DFT results

Formula	Symmetry	System	Method	Remark	Result
tetragonal Ga$_3$As$_2$P	I-4m2	(100)-oriented surface, thickness t = 10.0 Å	PBE0@PBE	-	calculated min. direct gap 2.647 eV
orthorhombic ordered SnS$_{0.5}$Se$_{0.5}$	Amm2	atomically thin sheet, layer number N = 1	rev-vdW-DF2	doubtful	conduction band minimum below the vacuum level 3.41 eV
Rh2O3(II)-type aluminum(III) oxide	-	(010)-oriented surface, thickness t = 9.6 Å	HSE06	-	IP 7.56 eV
NaBiS2	R-3m	(11-20) surface, 12.0 Å film	PBE+D3(BJ)	-	IP 4.77 eV
tetragonal BeLiAs	P4/nmm	(100)-oriented surface, thickness t = 11.3 Å	PBE	-	γ$_{surf}$ 0.57 J m⁻²
CaSr2AsBr3	P4/mmm	-	r²SCAN	-	S-wave velocity of the polycrystalline material 2.416 km/s; θ$_D$ from elastic constants 247.5 K
triclinic SnHfSe$_3$S	P1	-	PBEsol	-	mass density 7.073 g/cm³; average nearest-neighbor distance 2.626 Å; a-axis lattice constant 6.112 Å; unit-cell edge length b 6.592 Å; unit cell dimension c 6.606 Å; average distance from S to its 3 nearest neighbors 2.629 Å
W2Se3S	Cm	sheet, 2 layers	r²SCAN	doubtful	conduction band minimum below the vacuum level 3.53 eV